First-principles data

Compound; Symmetry; Case; Method; Spin density integrated over the atom's Voronoi cell [electrons]; Atomic d spin population ρd (PAW sphere) [electrons]
monoclinic hafnia; P21/c; Ta_Hf defect, charge -1, spin 1, about C1 symmetry, nucleus: Hf with 7 O at 2.06 to 2.24 Å, 4.04 Å from the atom with the most spin; HSE06 hybrid DFT; 0.008; 0.007